{"compound": "Al0.633V0.367Sb", "space_group": "F-43m", "system": "random alloy", "method": "hybrid DFT (HSE06)", "calculated bandgap energy [eV]": 1.0}
{"compound": "BaAu2SnS4", "space_group": "C222_1", "system": "Au(Ba)", "method": "DD-RSH-CAM", "(0/-) charge transition level above the VBM [eV]": 0.34, "(0/-) charge transition level below the CBM [eV]": 1.48}
{"compound": "(101) ZrVGe surface", "space_group": "I4/mmm", "system": "top layer Zr, then Ge and, on the other side, top layer V, then Zr", "method": "DFT (r2SCAN)", "averaged surface energy E_surf [J/m^2]": 2.49, "average isotropic surface stress (positive = tensile) [N/m]": 1.1}
{"compound": "Mo3SeCl7", "space_group": "P3m1", "method": "r2SCAN+U+rVV10", "strain ε of the layer when freed from the bulk [%]": 0.0, "stacking period per layer in the parent crystal [Å]": 5.86, "distance of closest approach between atoms of different layers [Å]": 3.59}
{"compound": "(110) HoMgSn surface", "space_group": "I4/mmm", "system": "top layer half a plane of Mg, then HoSn", "method": "DFT (r2SCAN)", "work function φ [eV]": 3.9}
{"compound": "(100) LiYW2O8 surface", "space_group": "P2/c", "system": "top layer O, then half a plane of Li and O, from the bulk band edges", "method": "hybrid DFT (HSE06)", "electron affinity (EA) [eV]": 3.2}
{"compound": "SrTiVO5", "space_group": "C2/c", "method": "DFT (r2SCAN)", "Ti magnetic moment [μB]": 0.10, "V magnetic moment [μB]": 0.65}
{"compound": "(0001) Ba3Mn2O8 surface", "space_group": "R-3m", "system": "top layer Ba, then 3 O, from the bulk band edges", "method": "r2SCAN+U", "ionization potential (IP) [eV]": 3.6}
{"compound": "Cu2CdSnTe3S", "space_group": "Cm", "system": "F(S)", "method": "r2SCAN+rVV10 with HSE06 band edges", "(+/-) charge transition level above the VBM [eV]": 0.44, "(+/-) charge transition level below the CBM [eV]": 0.28}
{"compound": "CuPt-ordered Ga2AsP", "system": "self-trapped hole polaron", "method": "DFT (r2SCAN)", "remark": "no self-trapped carrier was found", "E_ST [eV]": 0.00}
{"compound": "ReO3-type AlF3", "system": "V(F)", "method": "r2SCAN with HSE06 band edges", "remark": "The perfect crystal gains by a distortion that a defect or a carrier set off in another calculation, so it is probably unstable at 0 K, and these numbers are for the undistorted form", "(+/0) charge transition level above the VBM [eV]": 6.98, "(+/0) charge transition level below the CBM [eV]": 3.14, "(0/-) charge transition level above the VBM [eV]": 7.70, "(0/-) charge transition level below the CBM [eV]": 2.41}
{"compound": "SnGeO4", "space_group": "I41md", "method": "DFT (r2SCAN)", "average volume per atom [Å³ per atom]": 11}
{"compound": "CdGaAsS", "space_group": "R3m", "system": "As vacancy, in the growth that favours it most", "method": "r2SCAN with HSE06 band edges", "remark": "further charges may be stable", "formation energy ΔE_f with the Fermi level at the center of the bandgap [eV]": 2.50}
{"compound": "hexagonal BaTiS3", "space_group": "P63/mmc", "system": "(11-21) surface, ending in BaS (out of BaS3) over Ti and, on the other side, ending in 2 S (out of BaS3) over Ti", "method": "DFT (r2SCAN)", "averaged surface energy E_surf [J/m^2]": 0.41, "average isotropic surface stress (positive = tensile) [N/m]": 0.8}
{"compound": "Ag3BO3", "space_group": "R-3c", "system": "B vacancy, in equilibrium with the phases into which the crystal would decompose", "method": "r2SCAN with HSE06 band edges", "energy of formation for net charge +2 with the electron chemical potential at the VBM [eV]": 1.42, "energy of formation for net charge +1 with the electron chemical potential at the VBM [eV]": 1.77, "energy of formation for net charge 0 with the electron chemical potential at the VBM [eV]": 2.71, "energy of formation for net charge -1 with the electron chemical potential at the VBM [eV]": 4.13, "energy of formation for net charge -2 with the electron chemical potential at the VBM [eV]": 6.03, "energy of formation for net charge -3 with the electron chemical potential at the VBM [eV]": 8.10}
{"compound": "(0001) LaVGe3 surface", "space_group": "P6_3/mmc", "system": "top layer half a plane of V, then LaGe3", "method": "DFT (r2SCAN)", "work function φ [eV]": 3.6}